First-principles data

[r2SCAN+U] adamite-type Co2(PO4)(OH): separation of the two highest valence bands in the VBM spin channel = 0.23 eV
[r2SCAN+U] Ba2UO4 (space group Pbam): separation of the two highest valence bands in the VBM spin channel = 0.00 eV
[r2SCAN+U+rVV10] RbCoCl3 (space group P63/mmc): separation of the two highest valence bands in the VBM spin channel = 0.00 eV
[r2SCAN meta-GGA] Ca2ScPuN4 (space group P2/m): separation of the two highest valence bands in the VBM spin channel = 0.14 eV